DFT results

[r2SCAN+rVV10] MgMnIn4Se8 (R3m): formation enthalpy = -0.82 eV per atom
[DFT-r2SCAN] Na3AlCr2Se6 (C2/m): magnetization = 0.28 T
[DFT-r2SCAN] BaInF5 (C2/c): elastic modulus c46 = -9.0 GPa
[DFT-r2SCAN] ordered Ba0.25Sr0.75 (Pmmm): Ba 5p orbital occupancy per atom = 6.0, EF-referenced center of mass of the occupied Ba 5p partial DOS = -14.74 eV
[DFT-r2SCAN] α-calcium pentafluoroaluminate (C2/c): CBM effective mass = 0.58 m0
[r2SCAN+rVV10] Th4GeTe4 (C2/m): interband ε2 at 3 eV = 8.1, interband ε2 at 5 eV = 9.5
[r2SCAN+rVV10] YbBr2 (ytterbium dibromide) (Pbcn): electric field gradient Vzz at Yb = -0.81 ×10²¹ V/m², EFG asymmetry parameter η at the Yb site = 0.76, electric field gradient Vzz at Br = -10.1 ×10²¹ V/m², EFG asymmetry parameter η at the Br site = 0.63, Br quadrupolar coupling magnitude = 75.7 MHz, Br NQR frequency ν_NQR (highest line) = 40.2 MHz
[r2SCAN shifted to the HSE06 gap] Tl3Cu2O4 (C2/c): theoretical absorption onset relative to the band gap = 0.00 eV, direct absorption onset at α = 10 μm⁻¹ = 1.12 eV, direct contribution to the absorption coefficient at 589 nm = 18 per μm, ideal solar conversion efficiency of a 0.5 micron thick PV cell without phonon-assisted absorption = 32.6 %